MnNi₄ (space group I4/m) was studied in r2SCAN, where its ΔHf equals -0.11 eV atom⁻¹. Within LAK, La₃FeO₆ (space group Cmc2₁) (remark: doubtful: it includes the strain energy of another functional's geometry) is found to have a ΔHf of -3.39 eV atom⁻¹. Within RPA@r2SCAN, ordered MoS₀.₅Se₁.₅ (space group P3m1) is found to have a ΔHf of -0.82 eV atom⁻¹. NbPt₂ (space group Immm) was studied in r2SCAN+rVV10, where its ΔHf equals -0.77 eV atom⁻¹. Sr₅Bi₂OS (space group P4/mmm) was studied in PBEsol+D3(BJ) (remark: doubtful: it includes the strain energy of another functional's geometry), where its ΔHf equals -1.67 eV atom⁻¹. Within PBEsol, Sc₂PdGa₂ (space group P4/mbm) is found to have a ΔHf of -0.78 eV atom⁻¹. Within r2SCAN, Tl₂IrBr₅ (space group P4/mmm) is found to have a ΔHf of -0.73 eV atom⁻¹. Within HSE06+D3(BJ), Ca2NiO3Br (space group P4/nmm) is found to have a ΔHf of -2.27 eV atom⁻¹. Sr2CaGa2As4 (space group C2/m) was studied in PET-MAD-S 1.6 (machine-learned potential), where its ΔHf equals -1.02 eV atom⁻¹. VCo2Si (space group Fm-3m) was studied in LDA (remark: doubtful), where its ΔHf equals -0.49 eV atom⁻¹. Zr₆RuS (space group P1̄) was studied in r2SCAN, where its ΔHf equals -0.53 eV atom⁻¹. Zr₆GeSb₂ (space group P6̄2m) (P6̄2m ordered phase, 42% dissimilar pairs) was studied in LDA (remark: doubtful: it includes the strain energy of another functional's geometry), where its ΔHf equals -0.67 eV atom⁻¹.